[DFT (r2SCAN)] tetragonal Al2Pd3Mn [P4/mmm]: mean Bader basin volume (Mn) = 12.1 Å³, mean Bader basin volume (Pd) = 20.8 Å³, mean Bader basin volume (Al) = 6.3 Å³
[DFT (r2SCAN)] monoclinic Al4Nb3Ti2 [C2/m]: mean Bader basin volume (Ti) = 11.8 Å³, mean Bader basin volume (Nb) = 20.1 Å³, mean Bader basin volume (Al) = 16.3 Å³